Computed values

* Ta2CoAl3 [R-3m]: r2SCAN calculated E$_{gap}$ with SO coupling 0.00 eV
* ZrIrAl [Amm2]: r2SCAN calculated E$_{gap}$ with SO coupling 0.00 eV
* VW [P4/nmm]: r2SCAN calculated E$_{gap}$ with SO coupling 0.00 eV
* CrPd6Sb [P4/mmm]: r2SCAN calculated E$_{gap}$ with SO coupling 0.00 eV
* Cs$_{2}$TaTe$_{3}$O$_{12}$ [R$\bar{3}$m]: r2SCAN calculated E$_{gap}$ with SO coupling 0.00 eV
* LaRhPdSbAs [P4/nmm]: HSE06 calculated E$_{gap}$ with SO coupling 0.00 eV
* Ni$_{14}$IrPt [Amm2]: r2SCAN calculated E$_{gap}$ with SO coupling 0.00 eV
* ZrTaAs [Pnma]: r2SCAN calculated E$_{gap}$ with SO coupling 0.00 eV
* La$_{2}$PbTe [P4/mmm]: r2SCAN+rVV10 calculated E$_{gap}$ with SO coupling 0.00 eV
* Pd$_{2}$InSb [P2$_{1}$/c]: HSE06 calculated E$_{gap}$ with SO coupling 0.00 eV
* Ta$_{2}$Ru$_{5}$As [Pbam]: r2SCAN calculated E$_{gap}$ with SO coupling 0.00 eV
* Pd$_{2}$PtCu$_{6}$ [C2/m]: r2SCAN calculated E$_{gap}$ with SO coupling 0.00 eV
* LaPt2CuAl [I-4m2]: r2SCAN calculated E$_{gap}$ with SO coupling 0.00 eV
* Pd$_{5}$Ag$_{2}$Bi [I4/mmm]: r2SCAN calculated E$_{gap}$ with SO coupling 0.00 eV
* BiThTe [P4/nmm]: HSE06 calculated E$_{gap}$ with SO coupling 0.00 eV
* Sc$_{5}$PTe$_{5}$ [C2/m]: HSE06 calculated E$_{gap}$ with SO coupling 0.00 eV